| formula | space group | case | theory | remark | workfunction [eV] |
|---|---|---|---|---|---|
| TaCo5(100) surface | Cmmm | 3.6-Å-thick slab | PBEsol | - | 4.52 |
| Au3In5Sn | - | (010)-oriented film, film thickness ~14 Å, {110}-oriented with respect to the parent cubic axes, Sb in place of the outermost In | LDA | - | 4.46 |
| CsCuBr3 | I4/mmm | (100) surface, 11.0 Å film | r2SCAN | doubtful | 5.99 |
| MnFeCoNi | P3m1 | (11-20) surface, 3.7 Å film | HSE06 | doubtful | 3.57 |
| ZrAg2(100) surface | I4/mmm | 8.8-Å-thick slab | HSEsol | - | 3.96 |
| Sb2Te5 | - | neutral vacancy on the Sb sublattice in a sheet, 35-atom supercell | LDA | - | 4.39 |
| Pt8Al(100) surface | I4/mmm | 16.5-Å-thick slab | HSEsol | - | 5.16 |
| Zr5In(100) surface | Cmmm | 6.6-Å-thick slab | HSE12s | - | 3.75 |
| WRh(110) surface | P4/mmm | 7.7-Å-thick slab | LDA | - | 4.96 |
| Ir2PdGa3(110) surface | P4/mmm | 10.3-Å-thick slab | HSE06 | - | 5.01 |
| UPt3 | P63/mmc | (0001) surface, 9.9 Å film | r2SCAN | doubtful | 4.51 |
| WCo3Al2(110) surface | P4/mmm | 5.8-Å-thick slab | PBEsol | - | 4.82 |
| SrNbIr(100) surface | P4/nmm | 11.3-Å-thick slab | LDA | - | 3.42 |
| Nb2V3Mo2(0001) surface | R-3m | 6.2-Å-thick slab | r2SCAN | - | 3.71 |
| Mg4IrRhGe2 | P-6m2 | (11-20) surface, 10.7 Å film | r2SCAN+SOC | - | 4.25 |
| HfZrAg2 | P4mm | (110) surface, 12.1 Å film | HSE06 | - | 4.26 |
| PdAuAl4(101) surface | P4/mmm | 10.3-Å-thick slab | LDA | - | 4.29 |
| Ni2AgIn2(11-20) surface | P3m1 | 6.4-Å-thick slab | r2SCAN | - | 4.47 |
| In2GaAs2Sb(10-10) surface | P-3m1 | 6.8-Å-thick slab | PBEsol | - | 4.18 |
| Hf4GaAsN2(11-20) surface | P-6m2 | 6.6-Å-thick slab | HSE06 | - | 3.41 |
| CsUAuSe3 | Cmcm | (110) surface, 8.0 Å film | LDA | - | 4.02 |
| TaSiP | - | (100)-oriented film, approximately 8 Å thick, indexed in the unit cell of the ordered structure | HSE06 | - | 4.78 |
| ZrIr4Sn6 | - | (001)-oriented film, ~10 Å thick, indexed on the ordered crystal's axes, outermost Sn replaced by Pb | PBEsol | - | 4.15 |
| ZrPd3(100) surface | I4/mmm | 7.9-Å-thick slab | HSE06 | - | 4.08 |
| CaMgNi2In4(010) surface | Amm2 | 4.2-Å-thick slab | r2SCAN+rVV10 | - | 3.49 |
| CrRh(100) surface | Cmmm | 8.6-Å-thick slab | PBEsol | - | 4.83 |
| Sr2Pt2Al3(100) surface | C2/m | 4.9-Å-thick slab | r2SCAN | doubtful | 2.31 |
| CaAg2TeSe4(110) surface | Imma | 14.1-Å-thick slab | HSE06 | - | 5.00 |
| Sc2GeSe(10-10) surface | R-3m | 6.6-Å-thick slab | HSE06 | - | 3.73 |
| YIr2B2 | Fddd | (010) surface, 9.2 Å film | HSE06 | - | 4.65 |
| ZrTi3V2C6(110) surface | C2/m | 8.7-Å-thick slab | HSE06 | - | 3.85 |
| Sc2Co2Zn | - | (100)-oriented film, approximately 10 Å thick, indexed in the unit cell of the ordered structure | PBEsol | - | 3.92 |